At the r2SCAN+rVV10 level, monolayer WS2 on TiC(100) shows an unrelaxed W$_{sep}$ of 0.422 J m-2, a height of the monolayer above the substrate surface of 3.20 Å, a contact work function of 4.66 eV and a shift of the vacuum level caused by the 2D overlayer of -0.0444 eV.